Simulation summary

Q: What does r2SCAN give for Be₂CsKO₃ in #42?
A: The theoretical density is 3.46 g/cm³, the energy relative to competing phases is 35 meV atom⁻¹ and the atomization energy per atom is 4.78 eV atom⁻¹.

Q: What does HSE06 give for HNaSe in #151?
A: The theoretical band gap is 3.3 eV.

Q: What does PBE give for CsCuHo₂Se₄ in #63 (remark: 4f moments left out)?
A: The net magnetization is 0.0 μB per atom.

Task: estimate the r2SCAN+rVV10 result for CsInO₂ in #166.
Answer: theoretical band gap 2.8 eV

Task: estimate the r2SCAN result for Ag₃Hf₂Ti₂ in #139.
Answer: net magnetization 0.0 μB per atom

Q: What does PBE give for Br₂PtS in #115?
A: The theoretical density is 4.45 g/cm³, the energy relative to competing phases is -8 meV atom⁻¹, the atomization energy per atom is 3.15 eV atom⁻¹ and the density of states at the Fermi level is 0.23 per eV per atom.

Task: estimate the r2SCAN result for As₂Li₂Si in #115.
Answer: heat of formation -0.3 eV atom⁻¹

Task: estimate the r2SCAN with spin-orbit coupling result for irarsite (IrAsS) in P213.
Answer: VBM spin splitting (r2SCAN) 135 meV, spin splitting at the bottom of the conduction band with the r2SCAN meta-GGA 0.000 meV, αR (CBM, r2SCAN) 0.02 eV Å and valence-band-edge valley splitting calculated with r²SCAN 0.000 meV

Task: estimate the r2SCAN result for β-Cu₂HgI₄.
Answer: r2SCAN high-frequency relative permittivity 6.48

Q: What does r2SCAN give for KCuMnSe2 in I-4m2?
A: The theoretical density is 4.58 g/cm³, the energy relative to competing phases is -17 meV atom⁻¹ and the atomization energy per atom is 3.56 eV atom⁻¹.

Task: estimate the r2SCAN result for CuMnFeSe3 in C222.
Answer: theoretical density 5.03 g/cm³, energy relative to competing phases 54 meV atom⁻¹ and atomization energy per atom 3.75 eV atom⁻¹

Q: What does PBE give for MgVO(PO4) in C2/c?
A: The theoretical density is 3.43 g/cm³, the energy relative to competing phases is 43 meV atom⁻¹ and the atomization energy per atom is 5.65 eV atom⁻¹.